Simulation summary

Within r2SCAN + transition-state theory, interstitial H in amorphous In-Ga-Zn oxide (In:Ga:Zn = 2:3:1) (174-atom sample no. 1) (remark: a learned potential made the glass; not checked against measurements) is found to have a ratio of the proton's diffusivity to the deuteron's (at 100 °C) of 1.7.